First-principles data

With SCAN+rVV10, we obtain for a neutral Nb vacancy in a sheet of NbSe2I2 (30-atom host supercell, chemical potentials taken from the elemental phases) (remark: doubtful: it includes the strain energy of another functional's geometry) a formation energy E_f of 4.59 eV. With HSE06, we obtain for a neutral Ni-on-Pt antisite in PtNi3Al4 in I4/mmm (32-atom host supercell, chemical potentials taken from the elemental phases) (remark: doubtful: it includes the strain energy of another functional's geometry) a formation energy E_f of 0.91 eV. Calculations on a neutral Si-on-C antisite in ordered Zr2CSi0.5Sn0.5 in P-6m2 (32-atom host supercell, chemical potentials taken from the elemental phases) with r2SCAN yield a formation energy E_f of 2.70 eV. With LDA, we obtain for a neutral N vacancy (site 8 of 8) in YSc5Ga2N8 in Cm (48-atom cell, from the pure elements) (remark: doubtful: it includes the strain energy of another functional's geometry) a formation energy E_f of 4.30 eV. With r2SCAN+rVV10, we obtain for a neutral Ni vacancy (next to 6 Cu and 6 Ni) in Ni3AgCu4 in Pmm2 (32-atom host supercell, chemical potentials taken from the elemental phases) (remark: doubtful: it includes the strain energy of another functional's geometry) a formation energy E_f of 1.65 eV. With MACE-MPA-0 (machine-learned potential), we obtain for a neutral P-on-As antisite (site 1 of 4) in Ga7P3As4 in Imm2 (28-atom host supercell, chemical potentials taken from the elemental phases) a formation energy E_f of -0.18 eV. With r2SCAN, we obtain for a neutral Ta-on-Pt antisite in Ta4Pt in I4/m (25-atom host supercell, Ta-rich regime) a formation energy E_f of -0.21 eV. Calculations on a neutral Pd vacancy in lead palladium oxide in Imma (32-atom host supercell, chemical potentials taken from the elemental phases) with LDA (remark: doubtful: it includes the strain energy of another functional's geometry) yield a formation energy E_f of 2.16 eV.